Formula & System & Theory & Result \\
\hline
rhombohedral BTO & ruthenium-on-titanium substitution & HSE06 & nearest-neighbour distance d_NN of Ru (neighbour: O), charge +4 1.83 Å; off-center displacement of Ru (charge state +4) 0.18 Å; nearest-neighbour distance d_NN of Ru (neighbour: O), charge +3 1.82 Å; off-center displacement of Ru (charge state +3) 0.18 Å; nearest-neighbour distance d_NN of Ru (neighbour: O), charge +2 1.86 Å; off-center displacement of Ru (charge state +2) 0.17 Å \\
wurtzite zinc oxide & ruthenium-on-zinc substitution & HSE06 & nearest-neighbour distance d_NN of Ru (neighbour: O), charge +3 1.77 Å; off-center displacement of Ru (charge state +3) 0.31 Å; nearest-neighbour distance d_NN of Ru (neighbour: O), charge +2 1.87 Å; off-center displacement of Ru (charge state +2) 0.33 Å; nearest-neighbour distance d_NN of Ru (neighbour: O), charge +1 1.97 Å; off-center displacement of Ru (charge state +1) 0.36 Å \\